Calculated properties

rev-vdW-DF2 predicts that CO(ads) on Ir(211) has a closest C(ads)–Ir(surf) contact of 1.86 Å and a C-O bond length of the adsorbed species of 1.16 Å.